Simulation summary

* monoclinic ZrO2 [P2_1/c, no. 14], Co incorporated on the Zr sublattice (Co_Zr), charge +2, spin 5/2, about C1 symmetry, nucleus: Zr with 7 O at 2.02 to 2.28 Å, 3.93 Å from the atom with the most spin: DD-PBE0 on HSE06 geometries (remark: hardly checked against measurements for such a metal; a lower, rearranged state exists; the ground state is unsure; the isotropic part is numerically unsure by about 3 MHz; the isotropic part lacks core polarization) ⁹¹Zr Fermi contact term A_iso 3.52 MHz